{"compound": "Al2IrSc", "system": "(001)-cut slab, slab thickness of about 14 Å, surface indexed in the ordered cell", "method": "DFT (PBEsol)", "density of states within about 0.2 eV of the Fermi level [states/eV per atom]": 0.544}
{"compound": "Zr3NbPd2", "system": "(110) film, about 10 Å thick ({110} on the underlying cubic axes), with Ni for the outermost Pd", "method": "hybrid DFT (HSE06)", "density of states within about 0.2 eV of the Fermi level [states/eV per atom]": 0.892}